First-principles data

formula & symmetry & system & functional & remark & top optical phonon [cm⁻¹] \\
\hline
AsBi2S & R-3m & - & optB88-vdW & without LO-TO splitting & 165 \\
C3Ge5 & Cm & +2% equibiaxial strain in (001) & PBEsol & without LO-TO splitting & 916 \\
NbMn intermetallic & Pm-3m & - & LDA & without LO-TO splitting & 236 \\
FrK3I4 & Cmmm & - & HISS+SOC & without LO-TO splitting & 114 \\
strontium lead telluride Sr3PbTe4 & P4/mmm & - & PBEsol & without LO-TO splitting & 131 \\
In2GaAlS4 & I-4 & - & PBEsol & without LO-TO splitting & 439 \\
yttrium silver silicide YAg2Si2 & I4/mmm & - & PBEsol & without LO-TO splitting & 490 \\
PtNiAl2 intermetallic & I-4m2 & - & PBEsol & without LO-TO splitting & 375 \\
InYAuAg intermetallic & F-43m & - & r2SCAN & without LO-TO splitting & 156 \\
silver boride Ag2B & Pnnm & - & PBEsol & doubtful: it relaxed to a cell whose proportions differ from the given one's by over 8%; without LO-TO splitting & 470 \\
CdGeO5Zr & C2/c & - & PBEsol & without LO-TO splitting & 836 \\
barium lanthanum cobalt oxide BaLaCoO4 & I4mm & - & PBEsol & without LO-TO splitting & 602 \\